| crystal | case | theory | remark | core-level Ir 4f7/2 binding energy (from the Fermi level, calibrated to one measured line) [eV] | core-level Ir 4f7/2 binding-energy shift (relative to the substrate's own line) [eV] | initial-state part of the Ir 4f7/2 shift (relative to the substrate's own line) [eV] | final-state (screening) part of the Ir 4f7/2 shift (relative to the substrate's own line) [eV] |
|---|---|---|---|---|---|---|---|
| clean Ir(111) surface | surface Ir atom (bonded to 9 Ir, and to C of the adsorbate; 0.1 Å above the adsorbate-free surface's top heavy atom) beside the adsorbed product of the step RuCp2 → Ru(C5H5)* + C5H5*, coverage 0.98 × 10¹⁴ cm⁻² | r2SCAN ΔSCF on r2SCAN+rVV10 geometries | its lab check passed, but had no case like this; the product may have lower forms | 60.53 | -0.28 | -0.41 | 0.13 |